Computed values

Crystal & Space group & Case & Theory & Remark & Result \\
\hline
SrCaMgAsSb & Cmc21 & - & PET-OMAD-S (machine-learned potential) & - & enthalpy of formation -1.02 eV atom⁻¹ \\
In$_{2}$Mg & I4/mcm & - & SevenNet-l3i5 (machine-learned potential) & without LO-TO splitting & ω$_{max}$(Γ) 251 cm^-1 \\
Sr$_{3}$CaSn$_{2}$O$_{8}$ & Pm & - & r2SCAN+D3(BJ)-ATM & - & enthalpy of formation -2.69 eV atom⁻¹ \\
orthorhombic WB & - & uniaxial strain ∥ [010]: -1.2% & PET-OMat-S (machine-learned potential) & - & lowest ω$_{opt}$(Γ) (< 0 if imaginary) 152.2 cm^-1 \\